Simulation summary

crystal  space group  method  remark  result
VGdO$_{4}$  Ia$\bar{3}$d  a learned potential, on slabs that it relaxed and DFT didn't  -  mean surface energy of the equilibrium shape, from slabs that a learned potential relaxed and DFT didn't 1.08 J/m²; share of the equilibrium shape on its main form of face, from slabs that a learned potential relaxed and DFT didn't 63 %; flatness of the equilibrium shape, from slabs that a learned potential relaxed and DFT didn't 1; elongation of the equilibrium shape, from slabs that a learned potential relaxed and DFT didn't 1; sphericity of the equilibrium shape, from slabs that a learned potential relaxed and DFT didn't 0.95
In$_{3}$La$_{7}$O$_{2}$(0 0 1) slab  I4/mmm  DFT-r2SCAN  on (001)  barrier to splitting gaseous N2 in r2SCAN 0.00 eV